Computed values

A two-dimensional structure of Mo$_2$W$_2$Se$_6$TeS was studied in DFT-HSE06 (remark: doubtful: it includes the strain energy of another functional's geometry), where its ΔE$_{mix}$ vs. isostructural 2D WMoSe$_3$Te and 2D WMoSe$_3$S equals -2.697 meV per atom.